formula  case  theory  remark  initial-state Ga 1s core-level binding energy shift relative to the Ga average in the defect-free film [eV]  initial-state contribution to the Ga 1s binding energy shift, referenced to the same atom with no defect present [eV]
amorphous InGaZnO$_4$  Ga atom (bonded to 4 O; 2.51 Å from the defect) at interstitial H (charge +1; as a hydroxyl; nearest metals Zn at 2.4 Å, Ga at 2.5 Å, In at 2.8 Å, In at 2.9 Å and Zn at 2.9 Å)  r2SCAN  not checked against measurements; a learned potential made the glass; includes a lasting rearrangement of the glass; without the cell's charged background, about 0.2 eV higher per unit of positive charge; with the core hole its sign may differ  -0.20  0.24